Au2Pd16Mg9Ca9Si18 (C2/m), pair in the far arrangement / MACE-MPA-0 (machine-learned potential) / pair interaction energy (negative = attractive) 0.007 eV
Sn3TiSAsSe6 (Pm), dopant pair: middle / r2SCAN+D3(BJ) (remark: doubtful: it includes the strain energy of another functional's geometry) / pair interaction energy (negative = attractive) -0.474 eV
Rh11MoTi4 (Ama2), pair in the far arrangement / HSE12s (remark: doubtful: it includes the strain energy of another functional's geometry) / pair interaction energy (negative = attractive) 0.373 eV
Ca2In4O7N (P1), middle pair / PBE0 (remark: doubtful: it includes the strain energy of another functional's geometry) / pair interaction energy (negative = attractive) 0.064 eV